Computed values

Crystal, Space group, System, Method, Remark, Result
HfO2, Pca21, "N on O's site next to Zr on Hf's site, charge 0, spin 1/2, on the O site with 3 Hf at a mean 2.10 Å, about C1 symmetry, nucleus: O with 4 Hf at 2.13 to 2.24 Å, 2.78 Å from the atom with the most spin", PBEsol on HSE06 geometries, the electron may be partly the host's own, isotropic ¹⁷O hyperfine coupling a -8.29 MHz; axial ¹⁷O hyperfine coupling b (A∥ = a + 2b) -4.70 MHz; quadrupole coupling eQVzz/h of ¹⁷O -1.55 MHz; net spin on the atom (in its Voronoi cell) 0.029 electrons
monoclinic ZrO2, P21/c, "N on O's site next to Si on Zr's site, charge 0, spin 1/2, on the O site with 4 Zr at a mean 2.21 Å, about C1 symmetry, nucleus: O with 3 Zr at 2.04 to 2.12 Å, 2.64 Å from the atom with the most spin", r²SCAN on HSE06 geometries, this charge is never the stable one; in a test radical the isotropic part was over 25% off the all-electron value, isotropic ¹⁷O hyperfine coupling a -3.85 MHz; axial ¹⁷O hyperfine coupling b (A∥ = a + 2b) -2.20 MHz
alpha-Al2O3, No. 167, "tungsten interstitial, charge +2, spin 1, about S6 symmetry, nucleus: O with 4 Al at 1.81 to 1.98 Å, 4.47 Å from the atom with the most spin, mean of 6 alike", PBEsol on HSE06 geometries, -, isotropic ¹⁷O hyperfine coupling a -0.42 MHz; axial ¹⁷O hyperfine coupling b (A∥ = a + 2b) -0.19 MHz; quadrupole coupling eQVzz/h of ¹⁷O 2.05 MHz; net spin on the atom (in its Voronoi cell) 0.001 electrons